Simulation summary

GGA-PBE gives Ge1 Se1 Sn1 Te1 (P1) a volume of 29.5 Å³ per atom.
RPBE predicts that Ga1 In1 O4 Zn1 (R3m) (+1.6% (0001) biaxial strain) (remark: doubtful) has a m_h* (harmonic average over directions) of 1.874 m_0.